Computed values

According to DFT-HSE06, CsSnBr3 in P21/c has a theoretical lowest direct bandgap of 2.84 eV.
According to DFT-r2SCAN, CaSc2ON2 in I4/mmm has a net magnetization of 0.0 μB/atom.
At the DD-r2SCANH with spin-orbit coupling level, zinc hafnium nitride (ZnHfN2) in #156 shows a DD-r²SCANH direct–fundamental gap difference E_g,dir − E_g of 0.42 eV.
At the DFT-r2SCAN level, Mo3Au3Se7I7 in #146 shows an energy above the lowest-energy combination of other phases of 56 meV/atom.
At the DFT-PBE level, FeRh8 in P-3m1 shows a formation energy per atom of 0.0 eV per atom.
According to DFT-PBE, NdSBr in #14 has a density ρ of 4.86 g/cc and an energy above the lowest-energy combination of other phases of -19 meV/atom. Experiment gives it a density of 5.1 g/cm³ (monoclinic, X-ray density).
According to r2SCAN+U, magnesium nickel technetium oxide (MgNiTc2O6) in #146 has a maximum on-site magnetic moment of 1.64 μ_B, a spontaneous magnetization of 0.00 T and an energy of the lowest non-ferromagnetic order relative to the ferromagnetic state of -155 meV per magnetic atom.
At the DFT-r2SCAN level, Ba(OH)2·H2O in #8 shows a density ρ of 3.85 g/cc, an energy above the lowest-energy combination of other phases of 34 meV/atom and a cohesive energy of 4.07 eV per atom. When Ba(OH)2(H2O) (phase not stated) is measured, the density is 3.743 g/cm³ (298 K).